Simulation summary

C11b MoSi₂(110)/F/C11b MoSi₂(110) junction with 2.8 F atoms/nm², bottom-to-top order, close-packed directions parallel | DFT-r2SCAN (remark: an idealized interface) | electrons lost per unit area by the F (Bader analysis, negative if gained): -2.6 e/nm²